First-principles data

With r2SCAN, we obtain for CrWO4 in Cmmm a formation energy of -2.31 eV per atom.

With r2SCAN, we obtain for YZr3N4 in Pm-3m a formation energy of -1.91 eV per atom.